DFT results

| compound | system | functional | remark | ΔEf per adsorbate at 3.9 nm^-2 vs. CH4(g) and H2(g), mean [eV] | ΔEf per adsorbate at 4.5 nm^-2 vs. CH4(g) and H2(g), mean [eV] |
|---|---|---|---|---|---|
| MeCp overlayer on Rh(211) | 1.78 nm² cell | rev-vdW-DF2 | not checked against measurements; a forced packing, past saturation | 5.18 | 5.49 |